Computed values

| Compound | Space group | System | Method | Result |
|---|---|---|---|---|
| Ba4NiP | P2/m, monoclinic | - | PET-OMat-S (machine-learned potential) | E_f -0.36 eV/atom |
| Ta7W | Cmmm, orthorhombic | -2% uniaxial strain parallel to [100] | r2SCAN | mean density of states in a window of roughly ±0.2 eV centred on E_F 1.134 states/eV per atom; strain-induced change in total energy 3.480 meV atom⁻¹; axial stress under uniaxial loading (tensile positive) -3.650 GPa |
| Ga4B3P7 | Imm2, orthorhombic | - | PET-MAD-S 1.6 (machine-learned potential) | bulk elastic modulus 109 GPa |
| Ca2Co2SiN | Immm, orthorhombic | -0.5% (010) biaxial strain | MS1 | mean density of states in a window of roughly ±0.2 eV centred on E_F 0.472 states/eV per atom |
| Nb6MoPd | I4/mmm, tetragonal | -1.5% (110) biaxial strain | SOGGA | mean density of states in a window of roughly ±0.2 eV centred on E_F 0.776 states/eV per atom |
| C5H10N2O6 | P21, monoclinic | - | r²SCAN+D3(BJ) | maximum distance from O to its first-shell neighbors 1.265 Å |
| PbCdTe2 | P3m1, trigonal | - | PBEsol | elastic stiffness constant C11 40.43 GPa; elastic stiffness constant C12 22.27 GPa; elastic stiffness constant C13 22.43 GPa; elastic stiffness constant C33 47.86 GPa; elastic stiffness constant C44 -17.87 GPa |
| La3IrCuNiAl3 | P-62m | - | HSE06 | calculated band gap 0.00 eV |
| VAu3 | Pm-3m, cubic | - | vdW-DF-C09 | maximum spin magnetic moment on a single atom 2.776 μ_B |
| Pt3Te2 | R32 | -1.5% biaxial strain in the (11-20) plane | PBEsol | mean density of states in a window of roughly ±0.2 eV centred on E_F 0.307 states/eV per atom; strain-induced change in total energy 4.971 meV atom⁻¹; half-trace of the in-plane stress tensor (compression negative) -2.617 GPa |
| HfTiCSi | Pm, monoclinic | +3% (100) biaxial strain | r2SCAN | maximum distance from Ti to its first-shell neighbors 2.384 Å; out-of-plane strain normal to (100) -1.538 % |
| In4GaSb5 | R-3m | - | PET-MAD-S 1.6 (machine-learned potential) | bulk elastic modulus 52 GPa |
| Ca2B2SiO7 | P-421m, tetragonal | - | SCAN | calculated band gap 6.46 eV |
| oxygen | P42/mnm, tetragonal | P = 4 GPa | r²SCAN+D4 | maximum spin magnetic moment on a single atom 0.829 μ_B; 50th-percentile optical transition energy 15.35 eV |
| Pd3Sn7 | Im-3m, cubic | - | PBEsol | mean density of states in a window of roughly ±0.4 eV centred on E_F 0.513 states/eV per atom |
| Hf2SnSe6 | C2/m, monoclinic | - | HSE06 | calculated direct band gap 1.521 eV |